heterostructure of SiO2 on 4H-SiC with (1-100) substrate orientation, O atom (bonded to 2 Si at 1.61 to 1.62 Å with an angle of 147°; 6.0 Å into the amorphous SiO2 from the interface) in a stack
functional: PBEsol ΔSCF on HSE06 geometries
remark: atoms' shifts narrowly missed their lab check; one small model of the interface
O 1s BE shift (reference: mean peak position inside the amorphous SiO2 film): 0.02 eV
ΔEB(O 1s, initial state) relative to the amorphous SiO2 interior mean: -0.07 eV
total minus initial-state O 1s core-level shift (both relative to the mean line inside the amorphous SiO2): 0.09 eV

rhombohedral ZnInGaO4 in R3m, #160, point defect La(Ga)
functional: r2SCAN meta-GGA
no. of unpaired electrons for defect charge +1: 1
no. of unpaired electrons for defect charge 0: 0.0

gas-phase dissociation YCl2(OEt) → YCl2 + OEt
functional: r2SCAN-D4//ωB97X-D3(BJ)
remark: not checked against measurements; a structure keeps a stray imaginary mode
energy required to break the bond at T = 0 K: 4.84 eV

rhodium interstitial in amorphous Cu50Ta50, relaxed from the largest voids, mean over sites
functional: RPBE on r2SCAN geometries
remark: not checked against measurements; a learned potential made the glass
formation energy with μ_Rh = E(bulk Rh): -0.38 eV
formation energy of the saddle-point configuration of the lowest-barrier hop, with μ_Rh = E(bulk Rh): 0.67 eV

quartz (SiO2) in P3221, #154, (H(i) + F(O)) complex, charge 0, atom: Si with 1 H at 1.44 Å and 3 O at 1.60 to 1.63 Å, 1.4 Å from the defect
functional: PBEsol ΔSCF on r2SCAN geometries
remark: such values missed their lab check; the frozen core may make Si's shifts 10 to 20% too large
Si 2p XPS chemical shift relative to the defect-free host: -0.91 eV

gaseous PdI2, name: palladium diiodide
functional: binary-encounter-Bethe (BEB) theory on Hartree-Fock orbitals with an ωB97M-V threshold
remark: not checked against measurements; Hartree-Fock's electronic state may differ from DFT's
rate coefficient for ionization by electron impact (Maxwell–Boltzmann distribution, k_BT_e = 2 eV): 8.3e-16 m³/s
rate coefficient for ionization by electron impact (Maxwell–Boltzmann distribution, k_BT_e = 3 eV): 5.7e-15 m³/s
rate coefficient for ionization by electron impact (Maxwell–Boltzmann distribution, k_BT_e = 5 eV): 3.1e-14 m³/s
rate coefficient for ionization by electron impact (Maxwell–Boltzmann distribution, k_BT_e = 10 eV): 1.3e-13 m³/s

a bilayer of MoSSe (S-Mo-Se from the bottom) on MoSSe (Se-Mo-S from the bottom) in AbA AcA stacking, sites lettered from the bottom, anions in capitals
functional: rev-vdW-DF2
remark: not checked against measurements; sensitive to the choice of valence shells
total energy minus that of the AbA BaB stacking sequence: 71.68 meV per unit cell
interlayer distance between facing atomic planes: 3.589 Å

orthorhombic TiSi2 in Fddd, #70, free-standing (001) slab, 1.7 nm thick,, with a the shortest axis and c the longest, 8 atomic layers, with 5.1 N atoms/nm² adsorbed in an ordered layer on the top face, 300 K, current along [1-10]
functional: RPBE on rescaled r2SCAN geometries
remark: not checked against measurements; functionals differ widely on its moments
ballistic electrical conductance per unit width with a rigid -0.2 eV shift of the Fermi level: 10.9 G₀/nm
ballistic electrical conductance per unit width with a rigid -0.1 eV shift of the Fermi level: 10.5 G₀/nm
ballistic electrical conductance per unit width with a rigid +0.1 eV shift of the Fermi level: 9.79 G₀/nm
ballistic electrical conductance per unit width with a rigid +0.2 eV shift of the Fermi level: 10.5 G₀/nm

amorphous ternary oxide containing indium and gallium in a mole ratio of 3 to 1, In atom (bonded to 6 O; 3.08 Å from the defect) at interstitial H (charge -1; as a hydroxyl; nearest metals In at 2.6 Å, Ga at 2.6 Å, In at 2.8 Å, In at 2.8 Å and In at 3.1 Å)
functional: LAK on r2SCAN geometries
remark: such values missed their lab check, which had only other elements; a learned potential made the glass; it may ionize in a larger cell; metals trap two of the electrons, and in HSE06 such forms are almost never as stable as charge +1; includes a lasting rearrangement of the glass
C_Q(¹¹⁵In): 112 MHz

amorphous-phase Si3N4, reaction Si-N + H2 → Si-H + H-N of one molecule with one Si-N bond, at one 1.66 Å bond picked for a low transition state and for a low product, with the attacked Si bonded to 4 N, and the leaving N to 2 Si at an angle of 113° to the bond
functional: PBE0-D3(BJ) on r2SCAN+rVV10 geometries
remark: a learned potential made the glass; the attacked bond doesn't fully break
calculated Eg (Γ point, TS): 4.58 eV
calculated cell bandgap at the Γ point after the reaction: 4.93 eV

gas-phase reaction e + NbO(NH2)3 → NH2⁺ + NbO(NH2)2 + 2e
functional: r2SCAN-D4//ωB97X-D3(BJ)
remark: not checked against measurements; a structure keeps a stray imaginary mode
minimum energy thermochemically required for the reaction at 0 K: 14.98 eV

gas-phase ion-pair formation e⁻ + 2-C5F8 → CF3CCCF2⁻ + CF3⁺ + e⁻, parent molecule: octafluoro-2-pentyne
functional: r2SCAN-D4//ωB97X-D3(BJ)
remark: not checked against measurements
minimum energy thermochemically required for the reaction at 0 K: 10.18 eV

amorphous ternary oxide containing indium and gallium in a mole ratio of 2 to 1, In atom (bonded to 5 O; to 6 O without the defect; 2.71 Å from the defect) at an O vacancy (charge +2; the missing O was bonded to 3 In and 1 Ga; nearest metals In at 2.1 Å, Ga at 2.1 Å, In at 2.4 Å, In at 2.7 Å and Ga at 3.1 Å)
functional: LAK on r2SCAN geometries
remark: such values missed their lab check, which had only other elements; a learned potential made the glass
C_Q(¹¹⁵In): 245 MHz

dissociation of adsorbed PO into adsorbed O and P on Ir(111)
functional: r2SCAN+rVV10//rev-vdW-DF2
remark: not checked against measurements
ΔE_rxn (species adsorbed separately): 0.31 eV

TiN in Fm-3m, Ag migration by the interstitial mechanism
functional: PBEsol on r2SCAN geometries
remark: not checked against measurements
3D migration barrier: 0.61 eV
dissolution energy of Ag at the rate-limiting saddle point (reference: bulk silver): 13.17 eV

Mo segregated to the coincidence interface between Ru(0001) and Ta-terminated TaN(0001) in the WC structure, one solute atom per 1.01 nm², matched at 16:13 surface cells, rotated by 13.9°, TaN strained by 2.2% and 2.2%
functional: DFT (PBEsol)
remark: not checked against measurements; an idealized interface, with no sites tried inside the TaN
segregation energy at the most stable site, relative to a substitutional site in bulk Ru (negative = favorable segregation): -0.12 eV

amorphous In2O3, In atom (bonded to 5 O; to 6 O without the defect; 3.84 Å from the defect) at an O vacancy (charge +2; the missing O was bonded to 3 In; nearest metals In at 2.5 Å, In at 2.9 Å, In at 3.2 Å, In at 3.6 Å and In at 3.8 Å)
functional: r2SCAN meta-GGA
remark: not checked against measurements; a learned potential made the glass; includes a lasting rearrangement of the glass; without the cell's charged background, about 0.2 eV higher per unit of positive charge; with the core hole its sign may differ
In 1s XPS binding energy shift (initial-state approximation) referenced to the mean of all In sites in the defect-free film: 0.39 eV
change in the atom's initial-state In 1s binding energy on introducing the defect: 0.29 eV

a 5-atom Sb cluster on a free monolayer of MoS2, with one top S in 16 missing, unreacted with the surface
functional: rev-vdW-DF2
remark: the same calculation in r2SCAN+rVV10 missed its lab check; only one of the forms has an atom in the vacancy; the flat form isn't level
energy of the heaped or upright form less the flat-lying form: -2.32 eV

the gas-phase reaction SiI3OCH3 → SiIOCH3 + I2
functional: transition-state theory on CCSD(T)//PBE0-D3(BJ) with Lindemann falloff
remark: the same calculation in ωB97M-V missed its lab check on main-group rates
lg(k/s⁻¹) at 300 °C in 100 Pa of N2: -14.3

wurtzite Al0.67Sc0.33N alloyed with Gd at 4.17% of the cation sites, stress-free, one quasi-random Al30Sc16Gd2N48 cell, lowest unconstrained path found for polarization reversal in 48 formula units
functional: DFT-LDA
remark: not checked against measurements
energy barrier for polarization reversal: 59.9 meV per formula unit

atomic H on the Al-terminated θ-CuAl2(001) surface, the most weakly bound atom of an adsorbed layer of 9.6 H atoms/nm² (7 per cell), with the others left on the surface, most stable site
functional: rev-vdW-DF2
max. host atom displacement (combined effect of all H in the cell): 0.57 Å
lattice distortion energy of the host per cell, induced by all H atoms together: 1.17 eV

an extra Ca atom in fluorosilicate glass (SiOF) with 7% F, charge 0, mean over cells' lowest sites
functional: r2SCAN meta-GGA
remark: this method missed its lab check; the glass is a bond-switching model
minimum interatomic distance to Ca: 2.13 Å

aqueous cleavage of the Si-Si bond of Si(OH)3-SiH2CH3 (a cluster model of carbon-doped silicon) by OH⁻, 3 further explicit waters, etchant at 1 mol/L, associative path
functional: ωB97M-V/C-PCM//B3LYP-D4
remark: this method missed its lab check; B3LYP-D4 and ωB97M-V disagree, so the saddle may be misplaced
Gibbs free energy barrier at 25 °C (largest rise from the reactants or any preceding minimum): 43.5 kJ mol⁻¹
log10 of the per-bond transition state theory rate in s⁻¹ at 25 °C in 1 M etchant: 5.2

amorphous In-Ga-Zn-O (In:Ga:Zn = 1:3:6), O atom (bonded to 1 Ga and 3 Zn at 1.88 to 2.17 Å), defect-free, quenched sample 4
functional: r2SCAN meta-GGA
remark: such values missed their lab check; a learned potential made the glass
nuclear quadrupole coupling constant C_Q of ¹⁷O: 3.46 MHz
ηQ: 0.52

N_Ir defect 0.8 Å beneath the Si-terminated (011) surface of IrSi, axes b < a < c, N relaxes off the site
functional: rev-vdW-DF2
remark: this method missed its lab check on pure metals; run without spin, though it may be magnetic; reference state: a whole plane shifted sideways, so it may depend on the slab's size
impurity segregation energy, E(this site) − E(same site type 3.5 Å deep): -0.05 eV

hybrid organosilica glass (SiCOH) with CH2 substituted for one in four bridging oxygens (simulation cell Si32C16O48H32), one H2 molecule, at one cell's lowest site, centred 2.55 Å from the nearest atom of the undisturbed glass, closest contact H to H 2.56 Å, at rest
functional: r2SCAN+rVV10
remark: the glass is a bond-switching model
total Bader charge of the molecule: 0.00 e
bond length r of the molecule: 0.746 Å
max. atomic displ. (host atoms): 0.06 Å
strain energy E_strain of the host glass: 0.00 eV

N + Au system (two neutral atoms in free space), lowest electronic state found, head-on collision, by centre-of-mass energy
functional: scalar-relativistic r2SCAN
remark: not checked against measurements
apsis of the collision at 1000 eV: 0.4749 Å
apsis of the collision at 3000 eV: 0.3186 Å

gas-phase reaction GaCpMe2 → GaCpMe + Me
functional: a collision-limit estimate on CCSD(T)//PBE0-D3(BJ)
remark: not checked against measurements
log10 of the upper limit to the high-pressure-limit rate constant (s⁻¹) at 200 °C: -15.4
log10 of the upper limit to the high-pressure-limit rate constant (s⁻¹) at 300 °C: -9.5
log10 of the upper limit to the high-pressure-limit rate constant (s⁻¹) at 400 °C: -5.3

interstitial O near the interface of amorphous SiO2 on amorphous InGaZnO4, 2.9 Å into the amorphous InGaZnO4 from interface 2, bonded to 2 O + 1 Zn at charge +2, bonded to 1 In + 1 Si + 2 Zn at charge -2
functional: HSE06 hybrid DFT
remark: one site in one model; a metastable level; includes a wider rearrangement of the stack; not converged with the cell's size; an unsure charge correction; its depth differs with its charge; this method missed its lab check; includes rebonding
ε_vert(-1→-2) − E_VBM(a-InGaZnO4): 3.57 eV
lattice relaxation energy following the vertical -1 → -2 transition: 2.09 eV
ε_vert(-2→-1) − E_VBM(a-InGaZnO4): 0.10 eV
lattice relaxation energy following the vertical -2 → -1 transition: 1.39 eV
configuration coordinate displacement ΔQ for the -1/-2 transition: 13.8 amu^½ Å

reaction ring-C6* → chain-C6* on Ni/Si-terminated NiSi(111), chain-C6: a chain of bare carbon atoms, ring-C6: a ring of bare carbon atoms
functional: optB88-vdW//rev-vdW-DF2
remark: the same calculation in rev-vdW-DF2 missed its lab check; the surface itself rearranges
barrier height from the adsorbed reactant to the transition state: 2.13 eV

H interstitial near the amorphous HfO2/amorphous InGaZn4O7 interface, 5.8 Å into the amorphous HfO2 from interface 2, bonded to 1 O at charge +1, bonded to 2 Hf at charge -1
functional: HSE06 hybrid DFT
remark: one site in one model; a metastable level; this method missed its lab check
(0/-1) charge transition level above the VBM of amorphous InGaZn4O7: 2.05 eV
Ec − E(0/-1), amorphous InGaZn4O7: 0.42 eV
(0/-1) charge transition level above the VBM of amorphous HfO2: 1.90 eV
Ec − E(0/-1), amorphous HfO2: 3.65 eV

Rh in Fm-3m, Y on Rh's site
functional: r2SCAN + defect scattering theory
specific residual resistivity (dilute limit): 3.09 μΩ cm per at.%